First-principles data

crystal & space group & system & theory & remark & E_form [eV] \\
\hline
HgCd3Te4 & P-43m & neutral Te vacancy, Te-rich & r²SCAN+rVV10 & ends as Hg on Te's site beside a vacancy of Hg & 2.15 \\
cubic Mn2S4Zn & Fd-3m & neutral missing S atom, S-rich & DFT-r2SCAN & - & 1.49 \\
Ba2HfO4 & I4/mmm & neutral O vacancy, site 4e at 0 0 0.16, O-rich & DFT-r2SCAN & - & 6.70 \\
BaNb(PO4)2 & C2/m & neutral Ba vacancy, Ba-rich & DFT-r2SCAN & - & 5.41 \\
rhombohedral Sn5Te6 & R-3m & neutral missing Te atom, 6c position, (x, y, z) = (0, 0, 0.19), tellurium-rich environment & r²SCAN+rVV10 & - & 1.19 \\
tellurohauchecornite (BiNi9S8Te) & - & neutral missing Te atom, Te-rich & DFT-r2SCAN & - & 1.00 \\
orthorhombic SnTi3 & Cmcm & neutral missing Ti atom, Wyckoff position 8g (0.24, 0.93, 0.25), Ti-rich limit & DFT-r2SCAN & - & 1.55 \\
cubic Co3NiSi8 & Pm-3m & neutral missing Ni atom, Ni-rich & DFT-r2SCAN & - & 2.45 \\
monoclinic O6Ti2W & C2/m & neutral missing Ti atom, Ti-rich & r²SCAN+U & - & 4.61 \\
orthorhombic CdEuPd & Pnma & neutral missing Eu atom, Eu-rich & DFT-r2SCAN & - & 2.66 \\
mitrofanovite Pt3Te4 & R-3m & neutral Te vacancy, site 6c at 0 0 0.29, Te-rich & r²SCAN+rVV10 & - & 2.19 \\
orthorhombic La2NiO4 & Cmce & neutral missing O atom, in the oxygen-rich limit, 8e position at fractional coordinates 0.25, 0.49, 0.25 & r²SCAN+U & - & 5.13 \\
zircon O4ScV & - & neutral missing Sc atom, Sc-rich & DFT-r2SCAN & - & 15.05 \\
tetragonal LaOSbZn & P4/nmm & neutral missing O atom, O-rich & DFT-r2SCAN & - & 6.05 \\
monoclinic B8CuDy2O16 & P21/c & neutral missing O atom, in the oxygen-rich limit, 4e position at fractional coordinates 0.23, 0.09, 0.35 & DFT-r2SCAN & - & 5.15 \\
hexagonal HgPbSr & P63mc & neutral missing Sr atom, Sr-rich & DFT-r2SCAN & - & 2.17 \\
orthorhombic GeMg2N4Si & Pmn21 & neutral missing Mg atom, Mg-rich & DFT-r2SCAN & - & 6.47 \\
gillespite (BaFeO10Si4) & - & neutral missing O atom, Wyckoff site 8f, x = 0.53, y = 0.47, z = 0.25, O-rich chemical potential & r²SCAN+U & - & 5.58 \\
thortveitite-type Ge2O7Sc2 & - & neutral missing O atom, 2c position, (x, y, z) = (0, 0, 0.5), oxygen-rich environment & DFT-r2SCAN & - & 3.05 \\
trigonal Ga3Ge2O14SbSr3 & P321 & neutral missing O atom, Wyckoff position 2d (1/3, 2/3, 0.81), O-rich conditions & DFT-r2SCAN & - & 3.50 \\
perovskite NaO3Os & - & neutral missing Na atom, Na-rich & DFT-r2SCAN & - & 3.21 \\
tetragonal Nb5Si3 & I4/mcm & neutral missing Si atom, Wyckoff position 8h (0.37, 0.87, 0), in the Si-rich limit & DFT-r2SCAN & - & 2.92 \\
orthorhombic Ba4Ir3O10 & Cmce & neutral missing O atom, Wyckoff position 16g (0.23, 0.11, 0.97), O-rich limit & DFT-r2SCAN & - & 3.07 \\
rhombohedral Ta6Zn7 & R-3m & neutral missing Zn atom, under Zn-rich growth conditions, 3a site at x = 0, y = 0, z = 0 & DFT-r2SCAN & - & 2.23 \\
tri-alpha-PbO2-type O6Ta2Zn & - & neutral missing Ta atom, 4c position, (x, y, z) = (0, 0.44, 0.25), tantalum-rich environment & DFT-r2SCAN & - & 15.51 \\
tetragonal CoSn2 & I4/mcm & neutral missing Sn atom, Sn-rich & DFT-r2SCAN & - & 1.04 \\
Hf5Al3N & P63/mcm & neutral Al vacancy, Al-rich & DFT-r2SCAN & - & 2.83 \\
galena (PbS) & Fm-3m & neutral missing Pb atom, Pb-rich & r²SCAN+rVV10 & - & 1.93 \\
rhombohedral AlBiCdTe & R3m & neutral missing Te atom, Te-rich & r²SCAN+rVV10 & - & 2.70 \\
hexagonal B9Ba3O18Y & P63/m & neutral missing Ba atom, under Ba-rich growth conditions, 2a site at x = 0, y = 0, z = 0.25 & DFT-r2SCAN & - & 11.76 \\
monoclinic Mg2Si10Sr11 & C2/m & neutral missing Sr atom, under Sr-rich growth conditions, 2a site at x = 0, y = 0, z = 0 & DFT-r2SCAN & - & 1.42 \\
rhombohedral Lu6O12W & R-3 & neutral missing Lu atom, Lu-rich & DFT-r2SCAN & - & 13.26 \\